Calculated properties

Crystal, System, Method, Remark, ¹⁷O quadrupole coupling C_Q (eQV_zz/h) [MHz]
non-crystalline In–Ga–Zn oxide with [In]:[Ga]:[Zn] = 4:2:3, "O atom (bonded to 3 In and 1 Zn; 3.43 Å from the defect) at interstitial H (charge -1; as a hydroxyl; nearest metals Ga at 2.4 Å, Zn at 2.5 Å, Ga at 2.8 Å, Ga at 2.9 Å and In at 3.0 Å)", HSE06 on r2SCAN geometries, "such values missed their lab check; a learned potential made the glass; it may ionize in a larger cell; metals trap two of the electrons, and in HSE06 such forms are almost never as stable as charge +1; includes a lasting rearrangement of the glass", 2.19